Calculated properties

bare W(110) surface, reaction Ru(EtCp)2 → C14H17Ru* + H* (by C-H scission; Ru(EtCp)2 = bis(ethylcyclopentadienyl)ruthenium) at a full inhibitor layer of 3-hexyne (bound by hexyne → C6H9* + ½ H2; 3.4 per nm²), surface cell area 1.48 nm², p = 10 Pa; transition-state theory on r²SCAN+rVV10 (remark: not checked against measurements; an unconfirmed saddle; assumes that the H is carried off; with estimated vibrations); log10 of the net rate per site in s⁻¹, ignoring competing reactions (150 °C) -13.0; log10 of the net rate per site in s⁻¹, ignoring competing reactions (250 °C) -10.9; log10 of the net rate per site in s⁻¹, ignoring competing reactions (350 °C) -9.4
amorphous Si3N4 with 4.3 F and 4.3 NH per nm², reaction N-H* + HfCl4 → N-HfCl3* + HCl, 1.16 nm² cell, gas at 10 Pa; transition-state theory on rev-vdW-DF2//r²SCAN+rVV10 (remark: this method missed its lab check on sticking probabilities; its edge-sharing tetrahedra may be unusually reactive; one patch of a glass that a learned potential made; the slab has a lower form; with estimated vibrations); log10 of the net rate per site in s⁻¹, ignoring competing reactions (150 °C) -3.1; log10 of the net rate per site in s⁻¹, ignoring competing reactions (250 °C) -2.5; log10 of the net rate per site in s⁻¹, ignoring competing reactions (350 °C) -2.1; log10 of the net rate per site in s⁻¹, ignoring competing reactions (450 °C) -1.7
amorphous Al2O3 with 7.2 OH per nm², carrying the product of O-H* + Ru(tmm)(CO)3 → O-Ru(CO)3(tmm·H)*, reaction Ru(CO)3(tmm·H)* + H2 → Ru(CO)2(tmm·H)(H2)* + CO, 1.11 nm² cell, gas at 10 Pa; transition-state theory on ωB97M-V//r²SCAN+rVV10 (remark: not checked against measurements; a higher saddle may lie on the way; a lower path may exist; one patch of a glass that a learned potential made; the ligand could probably leave far faster unaided; the precursor's own reaction is doubtful; the saddle covers only part of the step; the saddle may be that of another motion; the slab has a lower form; with estimated vibrations); log10 of the net rate per site in s⁻¹, ignoring competing reactions (150 °C) -7.9; log10 of the net rate per site in s⁻¹, ignoring competing reactions (250 °C) -5.2; log10 of the net rate per site in s⁻¹, ignoring competing reactions (350 °C) -3.4; log10 of the net rate per site in s⁻¹, ignoring competing reactions (450 °C) -2.0
bare Cu(111), reaction RuO4 → RuO4* (between the inhibitors) at a full inhibitor layer of trichloro(propyl)silane (bound by Si(nPr)Cl3 → SiC3H7Cl2* + Cl*; 2.0 per nm²), 1.48 nm² cell, gas at 10 Pa; transition-state theory on r²SCAN+rVV10 (remark: not checked against measurements; from a constrained structure, not a true saddle; the inhibitors move aside, over an unknown barrier; the top may be a constrained point on the way into the layer; with estimated vibrations); log10 of the net rate per site in s⁻¹, ignoring competing reactions (150 °C) 4.0; log10 of the net rate per site in s⁻¹, ignoring competing reactions (250 °C) 3.5; log10 of the net rate per site in s⁻¹, ignoring competing reactions (350 °C) 3.1